First-principles data

Within r2SCAN+D3(BJ)-ATM, the (0 1 0) surface of GeSiO4 (space group #65) (film 6.1 angstroms in thickness) is found to have a theoretical bandgap energy of 3.37 eV.
A neutral oxygen monovacancy (V_O) (next to 2 Hf and 1 Nb) in TiHf2NbO8 (space group #65) (supercell of 24 atoms) was studied in r2SCANh (remark: doubtful: the cell's symmetry or starting geometry may have kept it from a lower structure), where its theoretical widest DOS gap near the Fermi level EF equals 2.161 eV, its theoretical electronic gap between occupied and empty levels equals 0.261 eV and its largest local spin magnetic moment μ_spin equals 0.521 Bohr magnetons.
Within MGGAC, a neutral oxygen monovacancy (V_O) (site 3 of 4) in La3TiAl2O9 (space group #65) (supercell of 30 atoms) is found to have a N(E) within ~0.4 eV of EF of 0.151 states/eV per atom, a spin polarization ratio near the Fermi energy of 75.04 %, a net magnetic moment of the simulation cell (spin only) of 1.988 Bohr magnetons and a largest local spin magnetic moment μ_spin of 0.747 Bohr magnetons.
Mg6Ir2Ag (space group #164) was studied in PBEsol, where its bulk modulus B equals 86 GPa.
Within r2SCAN+D3(BJ)-ATM, Au5Cu (space group #65) is found to have a theoretical bandgap energy of 0.00 eV.
PtNi6Cu (space group #123) was studied in PBEsol, where its N(E) within ~0.4 eV of EF equals 1.450 states/eV per atom, its spin polarization ratio near the Fermi energy equals -47.69 % and its largest local spin magnetic moment μ_spin equals 0.578 Bohr magnetons.
A neutral Hf vacancy (site 4 of 6) in Hf6TiC5N2 (space group Cm) (42-atom cell, from the pure elements) was studied in PET-MAD-S 1.6 (machine-learned potential), where its E_f equals 8.32 eV.
ScAuSi (space group #187) was studied in r2SCAN, where its N(E) within ~0.2 eV of EF equals 0.297 states/eV per atom.